First-principles data

At the transition-state theory on ωB97M-V//r2SCAN+rVV10 level, the reaction O-H* + Hf(NMe2)4 → O-Hf(NMe2)3* + HNMe2 (Hf(NMe2)4 = tetrakis(dimethylamido)hafnium) at a full inhibitor layer of butyltrihydroxysilane (bound by Si(nBu)(OH)3 + OH* → SiC4H11O3* + H2O; 4.2 per nm²) on amorphous HfO2 with 6.7 OH per nm² (1.19 nm² cell, gas at 10 Pa) (remark: not checked against measurements; from a constrained structure, not a true saddle; one patch of a glass that a learned potential made; other bonds change too; the final products' energy is unknown; the reference layer relaxed to a lower form; with estimated vibrations) shows a log10 of the net rate per site in s⁻¹, ignoring competing reactions (150 °C) of -63.9, a log10 of the net rate per site in s⁻¹, ignoring competing reactions (250 °C) of -52.8 and a log10 of the net rate per site in s⁻¹, ignoring competing reactions (350 °C) of -45.1. According to transition-state theory on optB88-vdW//r2SCAN+rVV10, MoCl5 adsorbed on a full inhibitor layer of 1-octanethiol (bound by OctSH → C8H17S* + ½ H2; 6.1 per nm²) on clean tungsten (110) surface (1.48 nm² supercell, gas pressure 10 Pa) (remark: not checked against measurements; the adsorbed precursor is ionized, so this holds only at about one per cell; with estimated vibrations) has a log10 of the equilibrium fractional coverage by the intact molecule, ignoring reactions (400 °C) of -6.8. At the r2SCAN+rVV10 level, the reaction C10H23Si* + H2 → C10H24Si + H* at a full inhibitor layer of (dimethylamino)dimethyl(octyl)silane (bound by SiMe2(nOct)(NMe2) + H* → SiC10H23* + C2H7N; 2.8 per nm²) on amorphous SiO2 with 4.1 OH per nm² (1.45 nm² cell) (remark: this method missed its lab check on layers' densities and losses; one patch of a glass that a learned potential made; the reference surface relaxed to a lower form; the slab has a lower form) shows a reaction energy (from the separated reactants to the adsorbed products) of 0.95 eV, a reaction energy (from the separated reactants to the separated products) of 1.95 eV and a desorption energy of the gaseous product of 1.00 eV. At the optB88-vdW//r2SCAN+rVV10 level, (cyclopentadienyl)trimethoxohafnium adsorbed on a full inhibitor layer of butanethiol (bound by BuSH → C4H9S* + ½ H2; 6.1 per nm²), less one molecule per cell, on bare Cu(111) (1.48 nm² cell) (remark: not checked against measurements) shows a molecular adsorption energy (negative if bound) of -1.05 eV. According to r2SCAN+rVV10, the reaction [C6H5O]* + Ru(tmm)(CO)3 → [C6H5O]Ru(tmm)(CO)2* + CO (Ru(tmm)(CO)3 = tricarbonyl(trimethylenemethane)ruthenium) at a full inhibitor layer of phenol (bound by phenol → C6H5O* + ½ H2; 2.5 per nm²) on bare Ru(0001) (1.57 nm² cell) has a Bader charge of the reacting O atom at the transition state of -1.19 e, a Bader charge of the reacting Ru atom at the transition state of 0.85 e and a Bader charge of the reacting C atom at the transition state of 1.14 e. At the optB88-vdW//r2SCAN+rVV10 level, the reaction CCTBA → Co2(CO)5(C6H10)* + CO* (CCTBA = dicobalt hexacarbonyl tert-butylacetylene) at a full inhibitor layer of aniline (bound by aniline → C6H6N* + ½ H2; 4.5 per nm²) on TiN (100), bare (1.78 nm² periodic slab model) (remark: not checked against measurements; from a constrained structure, not a true saddle) shows a transition-state energy (relative to the separated reactants) of 4.37 eV, an activation barrier (from the adsorbed state) of 5.18 eV and a shift of the transition-state energy by the inhibitor (inhibited less uninhibited surface, each at its best site) of 6.12 eV. At the transition-state theory on HSE06-D3(BJ)//r2SCAN+rVV10 level, tetrakis(ethylmethylamido)hafnium adsorbed on Si$_{0.5}$Ge$_{0.5}$(100)(2×1) at 1 ML H coverage (one H on each dimer atom) (1.22 nm² periodic slab model) (remark: not checked against measurements; crowded by its periodic images; one random arrangement of the alloy) shows a Arrhenius activation energy of molecular desorption (250 °C) of 0.93 eV, a log10 of the rate constant of molecular desorption in s⁻¹ (150 °C) of 8.3, a log10 of the rate constant of molecular desorption in s⁻¹ (250 °C) of 10.4, a log10 of the rate constant of molecular desorption in s⁻¹ (350 °C) of 11.9 and a log10 of the rate constant of molecular desorption in s⁻¹ (450 °C) of 12.9. At the transition-state theory on optB88-vdW//r2SCAN+rVV10 level, the reaction O-H* + Ru(EtCp)2 → O-Ru(EtCp)* + EtCpH (Ru(EtCp)2 = bis(ethylcyclopentadienyl)ruthenium) at a full inhibitor layer of 3-hexyne (bound by hexyne + H* → C6H11*; 2.7 per nm²) on amorphous MoO$_{3}$ with an OH density of 4.1 nm⁻², as a model of native Mo oxide (1.46 nm² supercell, gas pressure 10 Pa) (remark: not checked against measurements; a higher saddle may lie on the way; a lower path may exist; from a constrained structure, not a true saddle; one patch of a glass that a learned potential made; with estimated vibrations) shows a log10 of the rate constant of the reaction from the adsorbed state in s⁻¹ (250 °C) of -9.9.